1. amorphous Al2O3 bearing 7.2 OH groups per square nanometer, Ru atom (in a molecule with no bond to the surface; bonded to 7 C) of intact adsorbed tricarbonyl(1,3-cyclohexadiene)ruthenium, coverage 0.90 per nm²: HSE06 ΔSCF on r2SCAN+rVV10 geometries (remark: not checked against measurements; one small patch, and a learned potential made the glass; the surface is metastable, as it has a lower form; less sure for a transition metal in a compound) core-level Ru 3d5/2 binding-energy shift (relative to Ru bonded to 7 C in gaseous Ru(chd)(CO)3) -0.17 eV
2. AlN, Y_Al–C_N center, charge 0, spin 1/2, about C3v symmetry: PBEsol on HSE06 geometries total spin population on the Al atoms 0.05 electrons, total spin population on the C atoms 0.64 electrons, total spin population on the N atoms 0.21 electrons, total spin population on the Y atoms 0.10 electrons